Calculated properties

We ran PBEsol on the band of the O-H stretch of OH bonded to Hf (mixed with the O-H stretch of OH bonded to Hf and In; one mode per cell) at the reacting site after the step Hf-O-H* + InMe3 → Hf-O-InMe2* + CH4 (earlier: HfCl4 binds at O-H and loses Cl as HCl, then H2O replaces the grafted group's Cl with OH, releasing HCl (three times)) on (101)-oriented alpha-cristobalite SiO<sub>2</sub> with 4.9 Q3 Si-OH surface sites per nm² (cell area 1.6 nm²) (remark: not checked against measurements; noisy force constants; the product may have lower forms) and found that its IR band intensity per simulation cell (electric field along the surface normal) is 1.2 km/mol.